## unsupported (101) nanosheet comprising 4 cationic layers of orthorhombic Pca21-Hf₀.₅Zr₀.₅O₂, polarization along the c axis, alternating Hf/Zr layers, OH⁻ added to the positive side and H⁺ to the negative side, 1 of each per 37 Å² surface cell
LDA on r²SCAN+rVV10 geometries results
remark: not checked against measurements; the bare film is only metastable
energy change from the bare film (per pair of charges put on the faces, taking up H2O, negative if favorable): -2.755 eV

## a free-standing (101) film of 5 cation layers cut from tetragonal (P42/nmc) HfO2, indexed on a 3.6 × 3.6 × 5.2 Å cell, with 1 × (O added as a peroxide) on each face per 45 Å² cell
r²SCAN+rVV10 results
remark: not checked against measurements; the bare film is only metastable
energy change from the bare film (per O added as a peroxide, taking up O2, negative if favorable): -0.185 eV
change in ionisation energy from the bare film (from the bulk band edge, mean of both faces): 0.60 eV